Calculated properties

When sulvanite Cu3VS4 [No. 215] is calculated with r2SCAN+D3 (remark: the highest polar mode's), the TO phonon frequency at Γ is 453 cm⁻¹.
When CsCl-type CsI [Pm-3m] is calculated with r2SCAN+D3, the TO phonon frequency at Γ is 61.9 cm⁻¹. As measured, it has a zone-centre TO phonon of 62 cm⁻¹ (infrared reflectivity oscillator fit).
When scheelite SrWO4 [I41/a] is calculated with HSE06 (remark: the highest polar mode's), the TO phonon frequency at Γ is 818 cm⁻¹.
We ran B3LYP on tiemannite (mercury selenide) and found that its TO phonon frequency at Γ is 105 cm⁻¹. Experiment gives it a zone-centre TO phonon of 130 cm⁻¹.
When PbF2 [Fm-3m] is calculated with RPBE, the TO phonon frequency at Γ is 68.6 cm⁻¹. Experimentally, it has a zone-centre TO phonon of 102 cm⁻¹ (fluorite, 298 K).
We ran PBE on indium monotelluride [No. 225] and found that its TO phonon frequency at Γ is 77.0 cm⁻¹.
When rock-salt NaF [Fm-3m] is calculated with PET-OMAD, harmonic, on a structure that the potential relaxed and DFT didn't, the TO phonon frequency at Γ is 237 cm⁻¹. In experiments on it, the zone-centre TO phonon is 244 cm⁻¹ (cubic).
When delafossite LaCuO2 is calculated with LDA (remark: the highest polar mode's), the TO phonon frequency at Γ is 651 cm⁻¹.
We ran r2SCAN on wulfenite (lead molybdate) [No. 88] (remark: the highest polar mode's) and found that its TO phonon frequency at Γ is 766 cm⁻¹.
We ran RPBE on hausmannite (manganese(II,III) oxide) (remark: the highest polar mode's) and found that its TO phonon frequency at Γ is 541 cm⁻¹.
When B1 potassium iodide is calculated with LAK, the TO phonon frequency at Γ is 109 cm⁻¹. Experimentally, it has a zone-centre TO phonon of 101 cm⁻¹ (table mostly at 300 K).
When LiF [Fm-3m] is calculated with r2SCAN+D4, the TO phonon frequency at Γ is 325 cm⁻¹. Experiment gives it a zone-centre TO phonon of 306 cm⁻¹ (NaCl type, infrared absorption).
When cubic barium fluoride [No. 225] is calculated with BEEF-vdW, the TO phonon frequency at Γ is 159 cm⁻¹. Experimentally, it has a zone-centre TO phonon of 184 cm⁻¹ (fluorite, 298 K).
When rocksalt calcium selenide is calculated with revPBE, the TO phonon frequency at Γ is 159 cm⁻¹. Experimentally, it has a zone-centre TO phonon of 168 cm⁻¹.
When cubic perovskite potassium tantalate is calculated with BLYP (remark: the highest polar mode's), the TO phonon frequency at Γ is 493 cm⁻¹.
When CsCl-type thallium iodide [No. 221] is calculated with PET-OMAD, harmonic, on a structure that the potential relaxed and DFT didn't, the TO phonon frequency at Γ is 30.0 cm⁻¹. In the lab, it shows a zone-centre TO phonon of 52 cm⁻¹ (CsCl type).